Simulation summary

At the r2SCAN+rVV10 level, 1T-PdSe2 (space group P-3m1) shows an average DOS within approximately ±0.4 eV of the Fermi level of 0.373 states/eV per atom.

According to SG4, Nb3Ir4Zn (space group P4/mmm) has an average DOS within approximately ±0.4 eV of the Fermi level of 0.791 states/eV per atom.

At the PBEsol level, Ti3Nb3Ge4 (space group Amm2) shows an average DOS within approximately ±0.4 eV of the Fermi level of 0.455 states/eV per atom.

At the HSE06 level, Nb5Au (space group Cmmm) shows an average DOS within approximately ±0.4 eV of the Fermi level of 0.725 states/eV per atom.

According to HSE06, Au substituting for Ag in Ca3Pd2Ag (space group P4/mmm) (1 in 4) has an average DOS within approximately ±0.4 eV of the Fermi level of 0.324 states/eV per atom.

According to r2SCAN+rVV10, a neutral V_Ni center in La2RhNiB2N2 (space group P-4m2) (simulation box of 32 atoms) has an average DOS within approximately ±0.4 eV of the Fermi level of 0.325 states/eV per atom.

According to r2SCAN, AgCu2AlS4 (space group I-42m) has an average DOS within approximately ±0.4 eV of the Fermi level of 0.637 states/eV per atom.

At the revTPSS level, a Si_Al center (next to 11 Al and 1 Ni) in NiAl8 (space group I4/mmm) (1 of 24 replaced) shows an average DOS within approximately ±0.4 eV of the Fermi level of 0.393 states/eV per atom.

According to HSE06, Br substituting for Te in Ag3SiTe4 (space group I-42m) (1 in 16) has an average DOS within approximately ±0.4 eV of the Fermi level of 0.426 states/eV per atom.

According to r2SCAN, a Sn_Sc center in B1 scandium monosulfide (1 of 16 replaced) has an average DOS within approximately ±0.4 eV of the Fermi level of 0.493 states/eV per atom.

At the HISS level, CaPd2Ag4 (space group I4/mmm) shows an average DOS within approximately ±0.4 eV of the Fermi level of 0.239 states/eV per atom.

According to PBEsol, an Ag_Au center (next to 6 Au, 6 La and 2 Sr) in SrLa5Au6 (space group C2/m) (1 of 18 replaced) has an average DOS within approximately ±0.4 eV of the Fermi level of 0.847 states/eV per atom.

According to PBEsol, a neutral V_Hf center (next to 4 Fe and 4 Mn) in Hf4MnFe3 (space group P4/mmm) (simulation box of 32 atoms) has an average DOS within approximately ±0.4 eV of the Fermi level of 0.739 states/eV per atom, an electron spin polarization in an energy window around EF of -31.51 %, a total magnetic moment per cell of 5.251 Bohr magnetons and a maximum spin magnetic moment on a single atom of 1.480 Bohr magnetons.

According to LDA, IrPd3Ge2Si2 (space group Pm) has an average DOS within approximately ±0.4 eV of the Fermi level of 0.268 states/eV per atom.

According to PBEsol, a neutral Rh vacancy (14-fold site) in Rh3CoGa4 (space group P4/mmm) (32-atom cell) has an average DOS within approximately ±0.4 eV of the Fermi level of 0.426 states/eV per atom, an electron spin polarization in an energy window around EF of 2.10 % and a maximum spin magnetic moment on a single atom of 0.489 Bohr magnetons.

At the PBEsol level, a neutral O_i center in LaRu (space group P63/mmc) (simulation box of 32 atoms) (remark: doubtful) shows an average DOS within approximately ±0.4 eV of the Fermi level of 0.583 states/eV per atom.

According to HSE06, an Au_Pt center in PtAl5 (space group I4/mcm) (1 of 4 replaced) (remark: doubtful) has an average DOS within approximately ±0.4 eV of the Fermi level of 0.196 states/eV per atom.

According to OFR2, Hf2GeAs3 (space group P-4m2) has an average DOS within approximately ±0.4 eV of the Fermi level of 0.313 states/eV per atom.

At the r2SCAN level, Fe6IrSn (space group C2/m) shows an average DOS within approximately ±0.4 eV of the Fermi level of 0.535 states/eV per atom, an electron spin polarization in an energy window around EF of -33.36 % and a maximum spin magnetic moment on a single atom of 3.066 Bohr magnetons.

According to r2SCAN+SOC, a neutral C-on-N antisite in TiHf2C2N (space group P3m1) (24-atom cell) has an average DOS within approximately ±0.4 eV of the Fermi level of 0.192 states/eV per atom.

According to EV93, Ti4CdAg (space group Pmmn) has an average DOS within approximately ±0.4 eV of the Fermi level of 0.839 states/eV per atom.

At the AM05 level, SrAu3Ge (space group C2/m) (remark: doubtful: the average over energy may be far from the value at the Fermi level itself, and can even change the other way) shows an average DOS within approximately ±0.4 eV of the Fermi level of 0.371 states/eV per atom.

At the LDA level, a neutral O interstitial in Hf4GePN2 (space group P-6m2) (32-atom cell) shows an average DOS within approximately ±0.4 eV of the Fermi level of 0.316 states/eV per atom.

According to PBEsol, a Cu_Zn center (site 3 of 3) in Ba2PdZn4Ge3 (space group C222) (1 of 12 replaced) has an average DOS within approximately ±0.4 eV of the Fermi level of 0.297 states/eV per atom.